PW91 run on WVO4 (Cmmm) finished: net magnetization = 0.36 μB per atom
r²SCAN run on Fe2Mn3V4O18 (P-1) finished: net magnetization = 0.04 μB per atom
r²SCAN run on Li2NbOsO6 (R3) finished: net magnetization = 0.30 μB per atom
PBE+U run on Cs3MnFe2F9 (P6_3/mmc) finished: net magnetization = 0.00 μB per atom
PBEsol run on chromium phosphorus tetrasulfide (CrPS4), ultrathin sheet, biaxially strained in plane by -0.5% finished: net magnetization = 0.50 μB per atom
r²SCAN run on Fe3SO6 (R3) finished: net magnetization = 0.40 μB per atom
HSE06 run on W2TiVO8 (Immm), +2.4% biaxial strain in the (001) plane, other dimensions held (remark: not the ground state) finished: net magnetization = 0.25 μB per atom
optB88-vdW run on L12 FeNi3, +1.5% uniaxial deformation along [001] finished: net magnetization = 1.16 μB per atom; vs measured: unstrained Fe0.25Ni0.75 (Pm-3m): saturation moment per atom 1.22 μB (single crystal, 300 K, atomically ordered, volume magnetization)
PBE run on Fe4PtNi3 (Cmmm), -1% uniaxial deformation along [010] finished: net magnetization = 1.63 μB per atom
revPBE run on RuCo3Si4 (R3), +0.5% uniaxial deformation along [1-100] finished: net magnetization = 0.11 μB per atom
PBE run on IrCo3 (P-6m2), (0001)-plane biaxial strain: +2%, cell clamped out of plane finished: net magnetization = 1.32 μB per atom
PBE run on VCrIr2B2 (P-62m) finished: net magnetization = 0.00 μB per atom